Compound	Symmetry	Functional	Result
antiperovskite Ti$_{3}$AlN	-	r2SCAN	density 4.41 g/cm³; energy above competing phases 54 meV/atom; cohesive energy 5.52 eV/atom; states at Fermi level 0.78 per eV per atom
KTe$_{2}$	#51	r2SCAN+rVV10	density 4.30 g/cm³; energy above competing phases 36 meV/atom; cohesive energy 2.64 eV/atom; states at Fermi level 0.02 per eV per atom
CaSn$_{2}$O$_{5}$	#63	r2SCAN	density 5.20 g/cm³; energy above competing phases 96 meV/atom; cohesive energy 4.99 eV/atom
HgBS	#166	r2SCAN+rVV10	density 7.71 g/cm³; energy above competing phases 47 meV/atom; cohesive energy 3.65 eV/atom; states at Fermi level 0.14 per eV per atom